First-principles data

According to vdW-DF-C09, YTlS2 (11-20) (R-3m, #166) (4.0 Å thin film) has an electron affinity (EA) of 2.78 eV. According to r2SCAN, In3ScO6 (Cm, #8) has a formation energy per atom of -2.29 eV atom⁻¹. According to PBE, W substituting for Ta in Li2TaNbO6 (R3) (1 in 4) (remark: doubtful) has a total magnetic moment per cell of 0.312 μ_B and a largest local magnetic moment (spin contribution) of 0.130 μ_B. At the r²SCAN+D3(BJ) level, a 2D sheet of Pt2HfS6 (P-31m, #162) (2-layer-thick film) shows a directional harmonic mean hole mass ⟨1/mh*⟩⁻¹ of 1.001 mₑ.